Relaxed structures from a DFT study of interstitial W in Zn4SeS3 (P-43m)

They can include metastable forms and reference structures, such as a clean host or a free molecule. Learned potentials proposed many of the starting structures, and made any amorphous part.

A periodic cell (S18Se6WZn24, charge +4, atomic moments summing to 1.8 μB), relaxed in r2SCAN:
49
Lattice="-5.4591 -5.4591 5.4591 -5.4591 5.4591 5.4591 -5.4591 0 -10.9182" pbc="T T T"
Zn -6.881 1.371 -6.863
S -8.198 -2.813 -5.466
Se -5.473 0.014 -5.481
S -8.199 2.867 -5.479
Zn -9.517 1.37 -4.077
Zn -6.808 -1.375 -4.019
Zn -9.729 -3.803 -3.907
S -10.818 2.866 -2.873
S -8.201 0.013 -2.751
S -5.453 -2.703 -2.734
S -2.696 -0.016 -2.7
S -11.039 -2.599 -2.621
S -13.7 0.041 -2.557
S -5.35 2.614 -2.626
Zn -12.14 1.68 -1.589
Zn -6.798 -3.972 -1.375
Zn -9.458 -1.395 -1.408
Zn -4.054 -1.383 -1.392
Zn -6.877 1.359 -1.355
Zn -9.513 4.105 -1.404
S -8.226 2.748 -0.062
S -8.225 -2.742 -0.02
Se -16.308 0.046 -0.018
W -13.651 0.022 -0.028
Se -11.026 0.038 -0.012
Se -5.478 -0.039 -0.012
Zn -4.074 1.35 1.339
Zn -6.918 4.083 1.35
Zn -9.464 -4.123 1.394
Zn -6.909 -1.379 1.365
Zn -1.486 -1.387 1.379
Zn -9.493 1.506 1.434
Zn -12.1 -1.63 1.56
S -13.622 0.046 2.524
S -5.594 2.611 2.606
S -5.499 -2.687 2.711
S -8.262 -0.011 2.672
S -2.744 0.01 2.735
Zn -4.318 3.831 3.887
Zn -6.913 -3.958 3.989
Zn -4.132 -1.378 4.007
Zn -6.95 1.34 4.036
Zn -9.482 -1.372 4.096
Se -10.937 -0.005 5.446
S -8.183 -2.724 5.496
Se -5.474 0.023 5.454
S -8.187 2.721 5.455
Zn -6.887 -1.365 6.826
Zn -9.632 1.503 6.799

A periodic cell (S18Se6WZn24, charge +2, atomic moments summing to 1.8 μB), relaxed in r2SCAN with forces of up to 0.10 eV/Å left:
49
Lattice="-5.4591 -5.4591 5.4591 -5.4591 5.4591 5.4591 -5.4591 0 -10.9182" pbc="T T T"
Zn -6.891 1.392 -6.844
S -8.187 -2.744 -5.463
Se -10.903 0.007 -5.452
Se -5.472 0.007 -5.47
S -8.187 2.833 -5.459
Zn -9.484 1.389 -4.075
Zn -6.83 -1.39 -4.027
Zn -9.64 -3.867 -3.907
S -10.84 2.808 -2.818
S -5.452 -2.708 -2.718
S -13.683 0.011 -2.662
S -8.191 0.004 -2.727
S -2.69 -0.012 -2.71
S -10.993 -2.649 -2.643
S -5.36 2.619 -2.628
Zn -12.199 1.593 -1.557
Zn -6.825 -4.017 -1.393
Zn -9.491 -1.386 -1.384
Zn -4.036 -1.398 -1.397
Zn -9.503 4.087 -1.398
Zn -6.869 1.355 -1.346
S -8.205 -2.738 -0.005
Se -16.329 0.007 -0.022
W -13.649 0.014 0
Se -10.968 0.007 0.019
Se -5.457 -0.045 0.001
S -8.222 2.719 -0.024
Zn -4.044 1.356 1.345
Zn -9.473 -4.117 1.391
Zn -6.883 -1.398 1.395
Zn -1.425 -1.387 1.384
Zn -9.529 1.449 1.44
Zn -6.9 4.07 1.353
Zn -12.139 -1.569 1.598
S -5.554 2.621 2.624
S -5.465 -2.705 2.715
S -13.612 0.004 2.662
S -8.225 -0.011 2.709
S -2.724 0.004 2.724
Zn -4.237 3.884 3.867
Zn -6.847 -4.008 4.017
Zn -4.085 -1.389 4.023
Zn -9.474 -1.391 4.104
Zn -6.901 1.345 4.066
S -8.15 -2.736 5.482
Se -10.917 -0.003 5.457
S -8.17 2.723 5.461
Zn -9.553 1.446 6.849
Zn -6.872 -1.366 6.859

A periodic cell (S18Se6WZn24), relaxed in r2SCAN with forces of up to 0.16 eV/Å left:
49
Lattice="-5.4591 -5.4591 5.4591 -5.4591 5.4591 5.4591 -5.4591 0 -10.9182" pbc="T T T"
Zn -6.912 1.328 -6.856
S -8.113 -2.869 -5.752
S -8.226 2.689 -5.531
Se -10.906 -5.4 -5.432
Se -10.906 -0.022 -5.427
Se -5.531 -0.031 -5.391
Zn -9.536 1.465 -4.086
Zn -4.07 1.33 -4.007
Zn -9.731 -3.906 -3.917
Zn -7.062 -1.143 -3.837
S -10.91 2.795 -2.792
S -2.704 -0.016 -2.703
S -5.409 2.686 -2.701
S -11.118 -2.635 -2.613
S -8.362 0.234 -2.552
Zn -8.738 -2.194 -2.186
Zn -12.234 1.295 -1.662
Zn -4.024 -1.379 -1.353
Zn -14.975 -1.346 -1.393
Zn -6.822 1.455 -1.371
Zn -9.586 4.03 -1.322
Zn -7.044 -3.861 -1.149
Se -5.477 -0.025 0.005
S -8.101 2.803 -0.008
Se -11.044 0.139 0.137
S -8.357 -2.592 0.221
Zn -12.251 -1.634 1.32
Zn -9.233 1.298 1.306
Zn -1.411 -1.355 1.375
Zn -4.078 1.409 1.39
Zn -6.809 4.105 1.424
Zn -6.818 -1.421 1.464
W -12.588 1.732 1.725
S -13.595 -0.272 2.627
S -10.574 2.614 2.647
S -5.437 -2.755 2.74
S -2.769 -0.018 2.704
S -5.441 2.753 2.74
S -8.084 -0.024 2.794
Zn -9.547 -1.345 4.035
Zn -6.865 -4.052 4.06
Zn -4.092 -1.384 4.055
Zn -6.807 1.422 4.088
S -8.241 -2.736 5.411
Se -10.97 0.071 5.415
S -8.158 2.732 5.469
Zn -6.924 -1.436 6.799
Zn -9.537 1.418 6.817
S -8.241 -0.035 8.082

A periodic cell (S18Se6WZn24, atomic moments summing to 1.7 μB), relaxed in r2SCAN with forces of up to 0.38 eV/Å left:
49
Lattice="-5.4591 -5.4591 5.4591 -5.4591 5.4591 5.4591 -5.4591 0 -10.9182" pbc="T T T"
Zn -9.511 -1.357 -6.85
Zn -6.843 1.406 -6.899
S -8.339 -3.007 -5.657
S -8.209 2.706 -5.543
Se -10.892 0.001 -5.434
Se -5.54 0.011 -5.408
Zn -9.757 -4.168 -4.126
Zn -9.575 1.52 -4.08
Zn -4.129 1.383 -3.983
Zn -7.06 -1.065 -3.855
S -10.914 -2.738 -2.744
S -2.724 0.028 -2.723
S -10.985 2.779 -2.725
S -8.378 0.294 -2.564
Zn -8.648 -2.122 -2.14
Zn -12.302 1.278 -1.543
Zn -6.832 1.486 -1.376
Zn -3.942 -1.314 -1.289
Zn -9.617 4.038 -1.318
Zn -7.075 -3.915 -1.13
Se -5.494 -0.016 -0.005
S -8.127 2.82 -0.014
Se -10.975 0.106 0.111
S -8.353 -2.602 0.242
Zn -12.323 -1.508 1.332
Zn -9.209 1.271 1.295
Zn -1.461 -1.398 1.414
Zn -4.085 1.4 1.372
Zn -6.842 4.107 1.428
Zn -6.793 -1.45 1.468
W -12.381 1.888 1.791
S -13.754 -0.149 2.574
S -2.749 0.02 2.717
S -10.406 2.625 2.734
S -5.477 2.717 2.701
S -5.402 -2.759 2.754
S -10.927 -2.693 2.757
S -8.071 -0.055 2.791
Zn -6.877 -4.022 4.041
Zn -9.538 -1.344 4.056
Zn -6.823 1.409 4.085
S -8.221 -2.728 5.432
Se -10.982 0.051 5.431
Se -5.572 5.355 5.361
S -8.173 2.693 5.497
Zn -6.835 -1.459 6.81
Zn -9.53 1.363 6.846
S -8.198 -0.09 8.089
Zn -9.521 -1.417 9.46

A periodic cell (S18Se6WZn24, charge -2), relaxed in r2SCAN with forces of up to 0.16 eV/Å left:
49
Lattice="-5.4591 -5.4591 5.4591 -5.4591 5.4591 5.4591 -5.4591 0 -10.9182" pbc="T T T"
Se -5.465 0.003 -10.852
Zn -6.905 1.427 -6.994
Zn -9.551 -1.391 -6.819
S -8.225 -2.932 -5.733
Se -5.36 0.206 -5.588
S -8.259 2.627 -5.575
Se -10.938 -0.018 -5.423
Zn -6.7 -1.221 -4.154
Zn -9.554 1.435 -4.06
Zn -9.575 -3.916 -3.98
Zn -12.29 4.04 -3.997
S -8.171 0.158 -2.777
S -11.032 -2.627 -2.73
S -10.903 2.723 -2.702
S -2.769 -0.046 -2.627
S -5.439 2.663 -2.637
Zn -8.528 -2.165 -2.279
Zn -12.257 1.185 -1.516
Zn -9.473 4.189 -1.52
Zn -6.908 1.401 -1.351
Zn -4.062 -1.418 -1.217
Zn -6.962 -3.842 -1.112
S -8.158 2.884 -0.065
Se -10.915 0.02 0.084
Se -5.538 -0.02 0.072
S -8.265 -2.575 0.261
Zn -10.194 2.418 0.755
Zn -12.166 -1.706 1.197
Zn -4.12 1.385 1.417
Zn -9.47 -4.038 1.508
Zn -6.89 4.041 1.519
Zn -6.873 -1.377 1.616
W -12.389 1.781 1.768
S -13.545 -0.304 2.415
S -2.775 -0.039 2.712
S -5.449 -2.78 2.795
S -8.191 -0.014 2.81
S -5.499 2.69 2.792
S -10.415 2.278 3.158
Zn -6.874 -4.086 4.115
Zn -9.544 -1.328 4.066
Zn -6.934 1.343 4.098
Zn -4.1 4.069 4.079
S -8.269 -2.776 5.453
Se -11.022 -0.038 5.545
S -8.137 2.701 5.593
Zn -6.933 -1.452 6.792
Zn -9.573 1.371 6.859
S -8.26 -0.089 8.113

A periodic cell (S18Se6WZn24, charge -2, atomic moments summing to 1.7 μB), relaxed in r2SCAN with forces of up to 0.17 eV/Å left:
49
Lattice="-5.4591 -5.4591 5.4591 -5.4591 5.4591 5.4591 -5.4591 0 -10.9182" pbc="T T T"
Zn -6.864 -1.426 -9.451
Zn -6.888 1.484 -6.987
Zn -9.524 -1.396 -6.822
S -8.295 -2.992 -5.698
Se -5.414 0.233 -5.564
S -8.248 2.679 -5.56
Se -10.904 -0.006 -5.423
Zn -9.642 -4.076 -4.104
Zn -9.56 1.486 -4.053
Zn -6.708 -1.149 -4.04
S -10.931 -2.687 -2.785
S -2.803 -0.029 -2.67
S -8.218 0.226 -2.724
S -10.943 2.737 -2.672
S -5.474 2.736 -2.656
Zn -8.496 -2.146 -2.249
Zn -12.259 1.162 -1.464
Zn -9.527 4.199 -1.462
Zn -4.062 -1.442 -1.28
Zn -6.888 1.436 -1.349
Zn -6.962 -3.991 -1.093
S -8.127 2.919 -0.065
Se -5.515 -0.026 0.031
Se -10.871 0.006 0.085
S -8.241 -2.625 0.221
Zn -10.155 2.473 0.747
Zn -12.246 -1.557 1.252
Zn -4.116 1.382 1.391
Zn -9.528 -3.993 1.491
Zn -6.883 4.036 1.547
Zn -6.844 -1.401 1.564
W -12.292 1.861 1.787
S -13.687 -0.19 2.465
S -2.765 -0.008 2.723
S -5.434 -2.783 2.787
S -8.159 -0.044 2.773
S -5.507 2.651 2.785
S -10.4 2.163 3.241
Zn -4.099 4.04 4.025
Zn -6.906 -4.076 4.069
Zn -9.516 -1.329 4.054
Zn -6.938 1.309 4.105
Se -5.546 5.385 5.423
S -8.243 -2.767 5.454
Se -10.976 -0.09 5.586
S -8.143 2.686 5.588
Zn -6.866 -1.462 6.79
Zn -9.54 1.352 6.88
S -8.215 -0.116 8.111

A periodic cell (S18Se6WZn24, charge -4), relaxed in r2SCAN with forces of up to 0.31 eV/Å left:
49
Lattice="-5.4591 -5.4591 5.4591 -5.4591 5.4591 5.4591 -5.4591 0 -10.9182" pbc="T T T"
Zn -6.963 1.344 -6.907
S -8.396 -2.414 -5.788
Se -5.477 -0.032 -5.545
S -8.21 2.668 -5.51
Zn -9.56 1.374 -4.182
Zn -7.041 -1.538 -4.112
Zn -3.995 1.219 -4.116
Zn -9.572 -3.849 -4.011
S -10.81 2.832 -2.881
S -2.699 -0.139 -2.75
S -8.301 0.004 -2.752
S -13.518 0.126 -2.75
S -11.1 -2.683 -2.72
S -5.285 2.314 -2.527
Zn -7.318 -3.242 -2.065
Zn -9.397 4.148 -1.558
Zn -4.042 -1.487 -1.391
Zn -9.691 -1.376 -1.407
Zn -12.096 1.649 -1.382
Zn -6.954 1.235 -1.312
Zn -13.923 -0.302 -0.414
S -8.26 -2.793 -0.052
S -8.201 2.73 -0.054
Se -5.505 -0.156 0.039
Se -10.694 -0.43 0.486
Zn -10.303 2.343 0.749
W -12.569 1.32 1.076
Zn -1.404 -1.376 1.324
Zn -6.968 -1.514 1.414
Zn -4.204 1.415 1.399
Zn -6.726 3.925 1.429
Zn -12.156 -2.042 1.5
S -5.565 -2.889 2.618
S -2.81 -0.013 2.624
S -13.114 -0.417 2.81
S -8.15 -0.192 2.784
S -5.477 2.648 2.816
S -10.414 2.164 3.119
Zn -4.361 -1.336 3.783
Zn -6.966 1.342 3.976
Zn -6.929 -4.13 4.06
Zn -9.564 -1.414 4.099
Se -5.557 -0.037 5.426
Se -5.499 -5.402 5.463
S -8.246 -2.806 5.475
Se -10.978 -0.075 5.479
S -8.158 2.692 5.524
Zn -7.008 -1.391 6.836
Zn -9.523 1.238 6.808

A periodic cell (S18Se6WZn24, charge +6), relaxed in r2SCAN with forces of up to 0.25 eV/Å left:
49
Lattice="-5.4591 -5.4591 5.4591 -5.4591 5.4591 5.4591 -5.4591 0 -10.9182" pbc="T T T"
Zn -6.96 1.395 -6.896
Se -5.428 0.088 -5.527
S -8.257 2.718 -5.514
S -8.127 -2.786 -5.382
Se -10.917 -0.039 -5.438
Zn -10.002 -4.023 -4.068
Zn -9.551 1.396 -4.135
Zn -6.878 -0.965 -4.049
Zn -4.072 1.379 -3.982
S -2.701 0.015 -2.768
S -10.9 2.77 -2.802
S -11.046 -2.634 -2.684
S -8.268 0.1 -2.669
S -5.441 2.715 -2.694
Zn -12.347 1.363 -1.861
Zn -9.317 -1.629 -1.658
Zn -6.805 1.4 -1.377
Zn -3.7 -1.077 -1.085
Zn -9.823 3.728 -1.089
Zn -6.899 -4.04 -0.953
Se -10.954 0.038 0.007
Se -5.487 -0.023 -0.008
S -8.114 2.778 -0.011
S -8.3 -2.652 0.071
Zn -12.317 -1.794 1.363
Zn -6.833 -1.398 1.412
Zn -1.447 -1.371 1.359
W -12.313 1.388 1.363
Zn -9.083 1.372 1.416
Zn -4.08 1.441 1.351
Zn -6.784 4.078 1.483
S -13.595 0.111 2.643
S -5.479 -2.767 2.682
S -2.724 0.026 2.663
S -11.035 2.669 2.651
S -5.455 2.694 2.723
S -8.128 -0.044 2.796
Zn -4.397 -1.071 3.668
Zn -6.879 -4.01 4.04
Zn -4.109 4.039 4.003
Zn -9.492 -1.416 4.056
Zn -6.803 1.42 4.09
S -8.217 -2.75 5.417
Se -5.504 5.421 5.38
Se -10.88 -0.051 5.461
S -8.159 2.695 5.46
Zn -6.963 -1.39 6.751
Zn -9.54 1.435 6.808
S -8.282 -0.048 8.114

A periodic cell (S18Se6WZn24, charge -3, atomic moments summing to 0.9 μB), relaxed in r2SCAN with forces of up to 0.20 eV/Å left:
49
Lattice="-5.4591 -5.4591 5.4591 -5.4591 5.4591 5.4591 -5.4591 0 -10.9182" pbc="T T T"
Se -5.49 0.018 -10.885
Zn -6.915 1.439 -7.001
Zn -9.531 -1.416 -6.824
S -8.25 -2.959 -5.765
Se -5.383 0.22 -5.596
S -8.27 2.634 -5.587
Se -10.919 -0.025 -5.423
Zn -6.689 -1.219 -4.122
Zn -9.564 1.469 -4.057
Zn -9.544 -3.927 -3.966
Zn -12.272 4.053 -3.997
S -11.048 -2.64 -2.755
S -8.197 0.206 -2.757
S -2.784 -0.022 -2.656
S -10.917 2.73 -2.686
S -5.46 2.699 -2.645
Zn -8.49 -2.151 -2.281
Zn -12.246 1.18 -1.49
Zn -9.464 4.173 -1.471
Zn -4.074 -1.427 -1.27
Zn -6.915 1.43 -1.35
Zn -6.949 -3.901 -1.137
Se -5.529 -0.01 0.044
S -8.148 2.876 -0.021
Se -10.898 0.016 0.093
S -8.246 -2.598 0.254
Zn -10.183 2.456 0.842
Zn -12.208 -1.636 1.205
Zn -4.121 1.384 1.41
Zn -9.505 -4.013 1.485
Zn -6.883 4.042 1.534
Zn -6.843 -1.406 1.577
W -12.376 1.806 1.799
S -13.701 -0.329 2.361
S -2.778 -0.034 2.707
S -5.443 -2.791 2.78
S -8.139 -0.055 2.804
S -5.503 2.675 2.801
S -10.321 2.187 3.235
Zn -6.89 -4.084 4.09
Zn -9.546 -1.319 4.055
Zn -6.942 1.334 4.119
Zn -4.11 4.076 4.078
S -8.276 -2.775 5.439
Se -11.002 -0.063 5.569
S -8.12 2.715 5.602
Zn -6.938 -1.454 6.783
Zn -9.554 1.37 6.853
S -8.253 -0.096 8.112

A periodic cell (S18Se6WZn24, charge -1, atomic moments summing to 2.5 μB), relaxed in r2SCAN with forces of up to 0.19 eV/Å left:
49
Lattice="-5.4591 -5.4591 5.4591 -5.4591 5.4591 5.4591 -5.4591 0 -10.9182" pbc="T T T"
Zn -6.876 1.468 -6.882
S -8.453 -3.034 -5.808
Se -5.436 0.134 -5.483
S -8.218 2.757 -5.495
Se -10.9 0.014 -5.443
Zn -9.566 1.515 -4.069
Zn -9.642 -4.121 -3.962
Zn -6.92 -1.009 -3.989
S -10.988 -2.683 -2.734
S -2.732 0.032 -2.704
S -10.988 2.76 -2.72
S -8.297 0.299 -2.618
Zn -8.608 -2.132 -2.317
Zn -12.307 1.283 -1.535
Zn -6.993 -4.093 -1.267
Zn -4.005 -1.342 -1.337
Zn -6.854 1.519 -1.345
Zn -9.617 3.992 -1.293
Se -10.945 0.041 0.032
Se -5.477 0.019 0
S -8.227 -2.666 0.076
S -8.193 2.765 0.087
Zn -9.502 -3.998 1.43
Zn -12.301 -1.44 1.375
Zn -6.829 -1.434 1.398
Zn -1.452 -1.388 1.426
Zn -9.394 1.295 1.4
Zn -4.079 1.413 1.396
W -12.44 1.995 1.545
Zn -6.869 4.06 1.483
S -5.457 -2.741 2.711
S -2.749 0.041 2.73
S -10.897 -2.7 2.757
S -13.688 -0.2 2.76
S -8.103 -0.075 2.773
S -5.469 2.712 2.763
S -10.558 2.424 3.032
Zn -4.093 -1.345 4.017
Zn -6.837 -4.049 4.065
Zn -9.527 -1.367 4.079
Zn -6.867 1.389 4.091
S -8.208 -2.751 5.431
Se -10.964 -0.05 5.508
S -8.176 2.716 5.507
Se -5.516 5.412 5.465
Zn -6.861 -1.441 6.793
Zn -9.545 1.379 6.845
S -8.217 -0.083 8.083
Zn -9.531 -1.37 9.504

A periodic cell (S18Se6WZn24, charge +1, atomic moments summing to 0.9 μB), relaxed in r2SCAN with forces of up to 0.15 eV/Å left:
49
Lattice="-5.4591 -5.4591 5.4591 -5.4591 5.4591 5.4591 -5.4591 0 -10.9182" pbc="T T T"
Zn -6.868 1.369 -6.854
S -8.173 -2.723 -5.476
Se -5.43 -0.01 -5.484
S -8.172 2.728 -5.458
Zn -6.829 -1.395 -4.061
Zn -9.491 1.369 -4.077
Zn -9.656 -3.884 -3.984
S -10.841 2.799 -2.818
S -10.977 -2.668 -2.663
S -5.443 -2.704 -2.731
S -8.182 -0.013 -2.726
S -2.704 -0.004 -2.715
S -5.378 2.646 -2.659
S -13.671 0.032 -2.638
Zn -12.177 1.598 -1.505
Zn -6.833 -4.028 -1.423
Zn -9.505 -1.393 -1.375
Zn -4.039 -1.4 -1.398
Zn -6.868 1.365 -1.366
Zn -9.462 4.085 -1.438
S -8.186 -2.738 -0.01
W -13.656 0.005 0.003
Se -10.931 0.024 0.004
Se -5.457 -0.031 -0.001
Se -0.041 0.019 -0.014
S -8.185 2.741 -0.019
Zn -9.475 -4.101 1.383
Zn -6.877 -1.397 1.397
Zn -1.433 -1.404 1.378
Zn -4.045 1.365 1.364
Zn -9.519 1.453 1.408
Zn -6.87 4.082 1.375
Zn -12.166 -1.576 1.508
S -5.476 -2.705 2.731
S -13.6 0.013 2.655
S -8.216 0 2.706
S -2.736 -0.011 2.728
S -5.52 2.652 2.665
Zn -6.876 -3.996 4.045
Zn -4.217 3.893 3.983
Zn -9.5 -1.37 4.087
Zn -4.088 -1.396 4.059
Zn -6.894 1.361 4.067
S -8.191 -2.708 5.484
Se -10.917 0.016 5.461
Se -5.481 -0.005 5.481
S -8.195 2.708 5.464
Zn -6.909 -1.367 6.9
Zn -9.544 1.427 6.889

A periodic cell (S18Se6WZn24, charge +3, atomic moments summing to 2.6 μB), relaxed in r2SCAN:
49
Lattice="-5.4591 -5.4591 5.4591 -5.4591 5.4591 5.4591 -5.4591 0 -10.9182" pbc="T T T"
Zn -6.894 1.387 -6.851
S -8.206 -2.829 -5.474
Se -5.477 0.013 -5.484
S -8.206 2.878 -5.471
Zn -9.513 1.385 -4.08
Zn -6.823 -1.393 -4.045
Zn -9.745 -3.859 -3.89
S -10.827 2.858 -2.858
S -8.194 0.007 -2.764
S -5.455 -2.695 -2.733
S -2.709 -0.011 -2.718
S -11.037 -2.609 -2.625
S -13.698 0.035 -2.617
S -5.357 2.619 -2.632
Zn -12.13 1.612 -1.6
Zn -6.795 -3.988 -1.381
Zn -9.48 -1.376 -1.409
Zn -4.055 -1.382 -1.395
Zn -6.883 1.359 -1.363
Zn -9.504 4.111 -1.409
S -8.229 2.74 -0.056
S -8.22 -2.733 -0.032
W -13.663 0.017 -0.018
Se -10.972 0.048 -0.008
Se -5.477 -0.033 -0.013
Zn -4.071 1.355 1.341
Zn -6.92 4.078 1.346
Zn -9.472 -4.109 1.379
Zn -6.907 -1.379 1.366
Zn -1.473 -1.38 1.377
Zn -9.509 1.488 1.438
Zn -12.082 -1.559 1.575
S -13.618 0.046 2.59
S -5.588 2.618 2.609
S -5.501 -2.691 2.702
S -8.247 -0.006 2.687
S -2.746 0.01 2.736
Zn -4.327 3.898 3.864
Zn -6.907 -3.973 3.99
Zn -4.124 -1.39 4.007
Zn -6.939 1.349 4.047
Zn -9.482 -1.376 4.095
Se -5.444 -5.416 5.436
S -8.178 -2.72 5.495
Se -10.929 -0.006 5.453
Se -5.463 0.02 5.451
S -8.194 2.723 5.459
Zn -6.887 -1.348 6.841
Zn -9.602 1.469 6.831

A periodic cell (S18Se6WZn24, charge +5, atomic moments summing to 0.9 μB), relaxed in r2SCAN with forces of up to 0.38 eV/Å left:
49
Lattice="-5.4591 -5.4591 5.4591 -5.4591 5.4591 5.4591 -5.4591 0 -10.9182" pbc="T T T"
Zn -6.948 1.4 -6.895
Se -5.437 0.076 -5.523
S -8.252 2.72 -5.512
S -8.118 -2.758 -5.391
Se -10.917 -0.026 -5.44
Zn -9.886 -4.038 -4.073
Zn -9.542 1.397 -4.123
Zn -6.877 -1.028 -4.045
S -5.575 -2.769 -2.813
S -2.702 0.026 -2.771
S -10.912 2.75 -2.79
S -11.027 -2.662 -2.711
S -8.256 0.086 -2.671
S -5.44 2.721 -2.7
Zn -12.344 1.352 -1.754
Zn -9.353 -1.605 -1.629
Zn -6.805 1.402 -1.379
Zn -3.724 -1.096 -1.112
Zn -9.79 3.751 -1.122
Zn -6.882 -4.039 -1.047
Se -10.949 0.003 0.004
Se -5.484 -0.016 -0.002
S -8.127 2.751 -0.004
S -8.28 -2.669 0.052
Zn -12.318 -1.732 1.367
Zn -6.851 -1.394 1.408
Zn -1.436 -1.374 1.368
W -12.329 1.377 1.374
Zn -9.203 1.363 1.406
Zn -4.083 1.448 1.354
Zn -9.534 -4.071 1.457
Zn -6.804 4.077 1.453
S -5.48 -2.758 2.682
S -2.728 0.031 2.665
S -13.599 0.066 2.665
S -5.466 2.705 2.718
S -8.14 -0.024 2.779
Zn -4.369 -1.094 3.7
Zn -6.876 -4.01 4.045
Zn -4.115 4.052 4.007
Zn -9.491 -1.4 4.056
Zn -6.813 1.419 4.082
S -8.213 -2.74 5.42
Se -5.503 5.436 5.395
Se -10.888 -0.038 5.459
S -8.165 2.702 5.464
Zn -6.951 -1.386 6.768
Zn -9.542 1.426 6.815
S -8.27 -0.034 8.127

A periodic cell (S18Se6WZn24, charge +2, atomic moments summing to 1.8 μB), relaxed in r2SCAN with forces of up to 0.23 eV/Å left:
49
Lattice="-5.4591 -5.4591 5.4591 -5.4591 5.4591 5.4591 -5.4591 0 -10.9182" pbc="T T T"
Zn -6.834 1.321 -6.861
Zn -9.532 -1.407 -6.837
Zn -9.381 3.854 -6.677
S -8.238 -2.724 -5.453
Se -5.452 -0.06 -5.459
S -8.141 2.568 -5.37
Se -10.859 5.369 -5.432
Zn -6.878 -1.427 -4.073
Zn -9.513 -4.025 -4.031
Zn -9.604 1.31 -4.04
S -2.737 -0.132 -2.868
S -8.252 -0.089 -2.765
S -11.021 2.68 -2.774
S -10.993 -2.749 -2.747
S -5.468 2.695 -2.71
Zn -6.877 1.276 -1.497
Zn -9.609 4.012 -1.473
Zn -6.96 -4.037 -1.423
Zn -9.599 -1.418 -1.408
Zn -4.133 -1.421 -1.441
Zn -12.41 1.418 -1.383
S -8.328 2.534 -0.175
S -8.246 -2.721 -0.02
Se -11.041 -0.05 -0.046
Se -5.473 -0.007 0
Zn -7.127 3.837 1.139
Zn -6.923 -1.406 1.348
Zn -9.549 -4.048 1.355
Zn -12.337 -1.436 1.429
Zn -1.472 -1.402 1.419
Zn -9.637 1.316 1.356
Zn -4.144 1.4 1.44
S -5.421 -2.763 2.639
S -13.693 -0.036 2.726
S -8.245 -0.017 2.703
S -2.787 0.006 2.727
S -10.959 2.678 2.715
S -5.554 2.859 2.735
Zn -9.593 -1.374 4.041
Zn -6.906 1.373 4.007
Zn -7 -3.85 4.296
S -8.145 2.796 5.345
Se -5.546 -0.028 5.425
Se -11.029 0.014 5.515
S -8.331 -2.642 5.552
Zn -9.414 1.555 6.657
Zn -6.917 -1.364 6.907
S -8.386 0.018 8.214
W -11.112 0.096 8.292

A periodic cell (S18Se6WZn24, charge +1, atomic moments summing to 0.9 μB), relaxed in r2SCAN with forces of up to 0.15 eV/Å left:
49
Lattice="-5.4591 -5.4591 5.4591 -5.4591 5.4591 5.4591 -5.4591 0 -10.9182" pbc="T T T"
Zn -6.842 1.312 -6.908
S -8.316 2.571 -5.598
S -8.194 -2.733 -5.451
Se -5.439 -0.025 -5.459
Se -10.878 5.427 -5.419
Zn -6.867 -1.415 -4.069
Zn -9.59 1.316 -4.065
Zn -9.463 -4.07 -4.04
Zn -12.302 -1.427 -4.001
Zn -12.301 4.031 -4.047
S -10.892 -2.768 -2.704
S -13.631 -0.018 -2.687
S -8.206 -0.023 -2.735
S -2.752 -0.001 -2.69
S -10.911 2.69 -2.717
Zn -9.51 4.066 -1.452
Zn -9.533 -1.401 -1.392
Zn -4.054 -1.42 -1.361
Zn -12.322 1.407 -1.355
Zn -6.861 1.392 -1.442
Zn -6.886 -3.933 -1.215
S -8.132 2.794 -0.08
Se -5.491 -0.011 -0.015
S -8.242 -2.695 0.057
Se -10.952 -0.041 0.073
Zn -12.539 -1.633 1.202
Zn -9.39 1.564 1.282
Zn -9.547 -4.066 1.436
Zn -6.87 -1.389 1.433
Zn -4.1 1.34 1.433
Zn -6.898 4.061 1.443
S -11.016 -2.686 2.648
S -13.542 -0.076 2.684
S -2.745 -0.061 2.717
S -8.236 0.052 2.69
S -10.884 2.698 2.714
S -5.509 2.7 2.715
S -5.482 -2.732 2.752
W -10.897 -0.064 2.804
Zn -4.118 4.048 4.011
Zn -6.812 -4.117 4.079
Zn -4.078 -1.413 4.073
Zn -6.902 1.406 4.08
Zn -9.398 -1.501 4.272
Se -5.528 -0.052 5.444
S -8.141 -2.826 5.534
S -8.189 2.728 5.484
Se -10.898 0.019 5.592
Zn -9.464 1.447 6.935
